DFT results

Electrons in AuAsO4 (C2/c) was studied in HSE06 + SOC, where its Seebeck coefficient at 900 K (doping 1e+18 per cm³) equals -830 μV/K, its Seebeck coefficient at 900 K (doping 1e+19 per cm³) equals -631 μV/K, its Seebeck coefficient at 900 K (doping 1e+20 per cm³) equals -433 μV/K and its Seebeck coefficient at 900 K (doping 1e+21 per cm³) equals -235 μV/K.

Within r²SCAN, MgZr3N4 (I4/mmm) is found to have a vibrational free energy (50 K) of 66 meV/atom, a vibrational free energy (100 K) of 65 meV/atom, a vibrational free energy (200 K) of 58 meV/atom, a vibrational free energy (298 K) of 44 meV/atom, a vibrational free energy (600 K) of -35 meV/atom and a vibrational free energy (1000 K) of -197 meV/atom.

Within r2SCAN+rVV10, AcPaS4 (P4/mmm) (at 600 K) is found to have a lattice thermal conductivity of 2.4 W/(m K), an isotopically pure lattice thermal conductivity of 2.4 W/(m K), a lattice thermal conductivity in 100 nm grains of 1.9 W/(m K), a lattice thermal diffusivity of 1.5 mm²/s, an isochoric heat capacity of 1.63 MJ/(m³ K) and a heat capacity weighted anharmonic linewidth percent of frequency of 7.0.

Ca(NH3)2(BH4)2 (Pbcn) was studied in r2SCAN+rVV10, where its mean on site force constant (Ca) equals 99 N/m, its mean on site force constant (B) equals 504 N/m, its mean on site force constant (N) equals 792 N/m and its mean on site force constant (H) equals 197 N/m.

CuAl2AsSe2 (I-4m2) was studied in r²SCAN, where its vibrational free energy (50 K) equals 37 meV/atom, its vibrational free energy (100 K) equals 34 meV/atom, its vibrational free energy (200 K) equals 16 meV/atom, its vibrational free energy (298 K) equals -11 meV/atom, its vibrational free energy (600 K) equals -137 meV/atom and its vibrational free energy (1000 K) equals -363 meV/atom.

N-type carriers in K4Ru(NO2)6 (R-3) was studied in HSE06 + SOC (remark: The electrons are so heavy that they may hop rather than move in bands, which the calculation assumes), where its Seebeck coefficient at 600 K (doping 1e+18 per cm³) equals -811 μV/K, its Seebeck coefficient at 600 K (doping 1e+19 per cm³) equals -613 μV/K, its Seebeck coefficient at 600 K (doping 1e+20 per cm³) equals -414 μV/K and its Seebeck coefficient at 600 K (doping 1e+21 per cm³) equals -216 μV/K.

Within r2SCAN and r2SCAN+rVV10, InOCl (Pmmn) is found to have a static permittivity of 7.

Cu2InAlTe4 (I-42m) (at 300 K) was studied in r2SCAN+rVV10, where its lattice thermal conductivity within one 100 nm grain (a) equals 4.0 W/(m K), its lattice thermal conductivity within one 100 nm grain (b) equals 4.0 W/(m K) and its lattice thermal conductivity within one 100 nm grain (c) equals 2.8 W/(m K).